Calculated properties

DFT (LDA) predicts that MgScGaO4 [R3m] has an electron effective mass m* of 0.42 m_e. RPBE predicts that Ga4AlP5 [I-4m2] (remark: doubtful) has an electron effective mass m* of 0.36 m_e. rSCAN predicts that an atomically thin sheet of ZrSn2S6 has an electron effective mass m* of 0.73 m_e. DFT-PBEsol predicts that Hg2Zn3S5 [R3m] has an electron effective mass m* of 0.07 m_e.